Computed values

Formula, Space group, Theory, Average Bader volume of K [Å3], Average Bader volume of Eu [Å3], Average Bader volume of Pd [Å3], Average Bader volume of O [Å3]
monoclinic PdEuKO3, "C2/m, monoclinic", r2SCAN meta-GGA, 18.6, 15.4, 16.9, 13.5